DFT results

N_O + H near the interface of amorphous SiO2 on amorphous InGaZnO4, z = 6.5 Å into amorphous InGaZnO4, with z = 0 at interface 1 | HISS (remark: one site in one model; one charge is only metastable; the glass itself may hold the carrier; the passivant doesn't stay bonded at the defect; includes a wider rearrangement of the stack; an unsure charge correction; the same calculation in HSE06 missed its lab check) | (+5/+4) charge transition level above the a-InGaZnO4 VBM 3.90 eV
substitutional N on an O site near the amorphous Al2O3/amorphous InGaZnO4 interface, d = 0.4 Å from interface 2 into a-Al2O3, first shell 2 Al / 2 In | r2SCAN meta-GGA (remark: one site in one model; a metastable level in HSE06; the glass itself may hold the carrier; includes a wider rearrangement of the stack; not converged with the cell's size; the same calculation in HSE06 missed its lab check) | (+3/+2) charge transition level above the a-InGaZnO4 VBM 0.68 eV
W_Ga + F near the interface of amorphous HfO2 on amorphous InGaZnO4, z = 2.8 Å into amorphous InGaZnO4, with z = 0 at interface 1 | TASK (remark: one site in one model; the glass itself may hold the carrier; its depth differs with its charge; not checked against measurements) | (+2/+1) charge transition level above the a-InGaZnO4 VBM 2.39 eV